| Crystal | System | Theory | Remark | Result |
|---|---|---|---|---|
| gas-phase reaction Hf(N(CH3)2)3Cp + cyclo[OSiH2OSiH2] → Hf(OSiH2OSiH2N(CH3)2)(N(CH3)2)2Cp | second reactant: a molecular model of a siloxane ring of two Si; surface modeled: silica | transition-state theory with Eckart tunneling on PW6B95-D3(BJ)//ωB97X-D3(BJ) | not checked against measurements; in ωB97M-V at 300 °C it's limited by collisions, so only an upper bound; overstated, as the saddle lies below the reactants | base-10 logarithm of the limiting high-pressure rate constant k∞ in cm³ molecule⁻¹ s⁻¹ at 100 °C -9.6; base-10 logarithm of the limiting high-pressure rate constant k∞ in cm³ molecule⁻¹ s⁻¹ at 200 °C -9.5; base-10 logarithm of the limiting high-pressure rate constant k∞ in cm³ molecule⁻¹ s⁻¹ at 300 °C -9.5; base-10 logarithm of the limiting high-pressure rate constant k∞ in cm³ molecule⁻¹ s⁻¹ at 400 °C -9.5 |
| oxidative addition Co(CH2CHCH2)(CO)2(g) + H2(g) → CoH2(CH2CHCH2)(CO)2(g) | - | transition-state theory with Eckart tunneling on CCSD(T)//ωB97X-D3(BJ) | the same calculation in ωB97M-V missed its lab check on rates; a large T1 diagnostic; may be far slower at low pressure; its basis overbinds saddles with such heavy atoms, so the barrier is probably too low | base-10 logarithm of the limiting high-pressure rate constant k∞ in cm³ molecule⁻¹ s⁻¹ at 100 °C -14.9; base-10 logarithm of the limiting high-pressure rate constant k∞ in cm³ molecule⁻¹ s⁻¹ at 200 °C -14.3; base-10 logarithm of the limiting high-pressure rate constant k∞ in cm³ molecule⁻¹ s⁻¹ at 300 °C -13.9; base-10 logarithm of the limiting high-pressure rate constant k∞ in cm³ molecule⁻¹ s⁻¹ at 400 °C -13.6 |
| gas-phase protolysis Ru(EtCp)2 + N2H4 → Ru(NH2NH)(EtCp) + EtCpH | EtCpH: 1-ethylcyclopentadiene | transition-state theory with Eckart tunneling on PW6B95-D3(BJ)//ωB97X-D3(BJ) | the same calculation in ωB97M-V missed its lab check on rates; part of the path wasn't followed, so the barrier may be higher | base-10 logarithm of the limiting high-pressure rate constant k∞ in cm³ molecule⁻¹ s⁻¹ at 100 °C -43.8; base-10 logarithm of the limiting high-pressure rate constant k∞ in cm³ molecule⁻¹ s⁻¹ at 200 °C -37.7; base-10 logarithm of the limiting high-pressure rate constant k∞ in cm³ molecule⁻¹ s⁻¹ at 300 °C -33.7; base-10 logarithm of the limiting high-pressure rate constant k∞ in cm³ molecule⁻¹ s⁻¹ at 400 °C -30.8 |
| oxidative addition RhCl(CO)2(g) + H2(g) → RhH2Cl(CO)2(g) | - | transition-state theory with Eckart tunneling on ωB97M-V//ωB97X-D3(BJ) | this method missed its lab check on rates; overstated, as the saddle lies below the reactants; may be far slower at low pressure | base-10 logarithm of the limiting high-pressure rate constant k∞ in cm³ molecule⁻¹ s⁻¹ at 100 °C -8.8; base-10 logarithm of the limiting high-pressure rate constant k∞ in cm³ molecule⁻¹ s⁻¹ at 200 °C -9.0; base-10 logarithm of the limiting high-pressure rate constant k∞ in cm³ molecule⁻¹ s⁻¹ at 300 °C -9.3; base-10 logarithm of the limiting high-pressure rate constant k∞ in cm³ molecule⁻¹ s⁻¹ at 400 °C -9.6 |
| gas-phase oxygen transfer RhCp + N2O → RhOCp + N2 | - | transition-state theory with Eckart tunneling on r2SCAN-D4//ωB97X-D3(BJ) | the same calculation in ωB97M-V missed its lab check on rates; needs a change of spin, so may be far slower; overstated, as the saddle lies below the reactants | log10 k_HPL (triplet pathway, T = 100 °C, k in cm³/molecule/s) -9.4; log10 k_HPL (triplet pathway, T = 200 °C, k in cm³/molecule/s) -9.4; log10 k_HPL (triplet pathway, T = 300 °C, k in cm³/molecule/s) -9.3; log10 k_HPL (triplet pathway, T = 400 °C, k in cm³/molecule/s) -9.3 |
| the gas-phase reaction Ti(N(CH3)2)4 + C6H5OH → Ti(OC6H5)(N(CH3)2)3 + HN(CH3)2 | second reactant: a molecular model of a phenolic hydroxyl; surface modeled: an oxidised carbon mask, or a resist | transition-state theory with Eckart tunneling on ωB97M-V//ωB97X-D3(BJ) | not checked against measurements; overstated, as the saddle lies below the reactants | base-10 logarithm of the limiting high-pressure rate constant k∞ in cm³ molecule⁻¹ s⁻¹ at 100 °C -13.9; base-10 logarithm of the limiting high-pressure rate constant k∞ in cm³ molecule⁻¹ s⁻¹ at 200 °C -14.4; base-10 logarithm of the limiting high-pressure rate constant k∞ in cm³ molecule⁻¹ s⁻¹ at 300 °C -14.7; base-10 logarithm of the limiting high-pressure rate constant k∞ in cm³ molecule⁻¹ s⁻¹ at 400 °C -14.9 |
| gas-phase reaction Hf(CH3O)3Cp + SiH3OH → Hf(OSiH3)(CH3O)2Cp + CH3OH | second reactant: a molecular model of a lone silanol, in its smallest model; surface modeled: silica | transition-state theory with Eckart tunneling on PW6B95-D3(BJ)//ωB97X-D3(BJ) | not checked against measurements; overstated, as the saddle lies below the reactants | base-10 logarithm of the limiting high-pressure rate constant k∞ in cm³ molecule⁻¹ s⁻¹ at 100 °C -13.4; base-10 logarithm of the limiting high-pressure rate constant k∞ in cm³ molecule⁻¹ s⁻¹ at 200 °C -13.9; base-10 logarithm of the limiting high-pressure rate constant k∞ in cm³ molecule⁻¹ s⁻¹ at 300 °C -14.2; base-10 logarithm of the limiting high-pressure rate constant k∞ in cm³ molecule⁻¹ s⁻¹ at 400 °C -14.4 |
| gas-phase reaction RuO4 + SiH3NHSiH3 → RuO3(N(SiH3)2)(OH) | second reactant: a molecular model of an imide bridge; surface modeled: silicon nitride | transition-state theory with Eckart tunneling on PBE0-D3(BJ)//ωB97X-D3(BJ) | not checked against measurements; spin-contaminated; part of the path wasn't followed, so the barrier may be higher | base-10 logarithm of the limiting high-pressure rate constant k∞ in cm³ molecule⁻¹ s⁻¹ at 100 °C -31.6; base-10 logarithm of the limiting high-pressure rate constant k∞ in cm³ molecule⁻¹ s⁻¹ at 200 °C -28.0; base-10 logarithm of the limiting high-pressure rate constant k∞ in cm³ molecule⁻¹ s⁻¹ at 300 °C -25.7; base-10 logarithm of the limiting high-pressure rate constant k∞ in cm³ molecule⁻¹ s⁻¹ at 400 °C -23.9 |